{"formula": "Ti_Si substitutional defect at the (011) twin boundary in MnP-type NiSi", "case": "one segregated atom for every 0.66 nm² of boundary", "xc": "PBEsol", "remark": "not checked against measurements", "segregation energy from a substitutional site in bulk NiSi (negative if bound) (most stable site) [eV]": 0.07}